Computed values

| formula | system | theory | remark | adsorption energy before reaction (negative if bound) [eV] | reaction energy (from the separated reactants to the separated products, at the best site found) [eV] |
|---|---|---|---|---|---|
| α-cristobalite SiO2(101) with a single-silanol surface concentration of 4.9 × 10¹⁴ cm⁻² | reaction O-Zr(C5H5)(NMe2)2* + H2 → O-ZrH(C5H5)(NMe2)* + HNMe2 (co-reactant's ligand exchange; following O-H* + ZrCp(NMe2)3 → O-Zr(C5H5)(NMe2)2* + HNMe2; the grafted Zr is bonded to one O of the surface), 1.63 nm² cell | RPBE//r2SCAN+rVV10 | not checked against measurements | 0.10 | 0.35 |